Calculated properties

At the DFT-LDA level, IrHf2NbO8 (Cmm2) shows a volumetric mass density of 9.199 g/cm3, a mean nearest-neighbour (NN) spacing of 1.995 Å, a lattice parameter along the a axis of 6.680 Å, a unit cell dimension b of 6.720 Å, a lattice constant c of 6.194 Å and an Ir-site bond length averaged over the 6 nearest neighbours of 2.034 Å.
At the GGA-PBE level, ScAlN2 (Pna21) shows a volumetric mass density of 3.361 g/cm3, a mean nearest-neighbour (NN) spacing of 1.949 Å, a lattice parameter along the a axis of 5.794 Å, a unit cell dimension b of 6.797 Å, a lattice constant c of 5.016 Å and a smallest separation between any aluminum atom and another atom of 1.895 Å.